Calculated properties

According to r²SCAN, monoclinic NaTiS4 (space group C2/c, No. 15) has a mass density of 2.26 g/cm³, a formation energy with respect to competing phases of 117 meV atom⁻¹ and a cohesive energy per atom of 3.94 eV per atom.